{"compound": "CuTeSe", "space_group": "P213, cubic", "method": "PET-MAD-S 1.6 (machine-learned potential)", "average volume per atom [Å³ per atom]": 21.8}